With r2SCAN+rVV10, we obtain for γ′-Cu$_{3}$Al(100) deposited on bcc K(110) a work of separation of 1.03 J/m², a shortest distance across the interface of 2.97 Å and a contact potential V$_{c}$ of 2.44 eV.
Calculations on monoclinic TiS$_{3}$(001) deposited on rhombohedral Al$_{2}$O$_{3}$(01$\bar{1}$2) with r2SCAN+rVV10 yield a work of separation of 0.460 J/m², a shortest distance across the interface of 2.76 Å and a dipole potential step across the interface of -0.675 eV.